* Zr3Pt2NiSi3 [Imm2]: PBEsol enthalpy of formation -0.99 eV atom⁻¹
* Zr2AuNiCu2In2 [P-4m2]: r2SCAN+rVV10 enthalpy of formation -0.41 eV atom⁻¹
* Ga2InSb3As6 [No. 156]: HSE06+D3(BJ) (remark: doubtful: it includes the strain energy of another functional's geometry) enthalpy of formation 0.05 eV atom⁻¹
* SnCuInS3 [No. 40]: PBEsol enthalpy of formation -0.41 eV atom⁻¹
* Cu3NiCo4 [No. 166]: PBEsol enthalpy of formation 0.12 eV atom⁻¹
* AlIr2Mn [No. 123]: RPA@PBEsol (remark: doubtful: it includes the strain energy of another functional's geometry) enthalpy of formation -0.65 eV atom⁻¹
* LaMg5 [No. 123]: HSE06 (remark: doubtful: it includes the strain energy of another functional's geometry) enthalpy of formation -0.06 eV atom⁻¹
* Sn2Rh [No. 225]: RPA@r2SCAN enthalpy of formation -0.45 eV atom⁻¹
* Zn3BaSi [No. 129]: HSE06 enthalpy of formation -0.14 eV atom⁻¹
* Al2Ga2Sc3N7 [No. 160]: PBEsol enthalpy of formation -1.27 eV atom⁻¹
* InAl3P2As2 [Cmm2]: HSE06 enthalpy of formation -0.58 eV atom⁻¹
* LuAgRb2F6 [No. 225]: rSCAN (remark: doubtful: it includes the strain energy of another functional's geometry) enthalpy of formation -3.15 eV atom⁻¹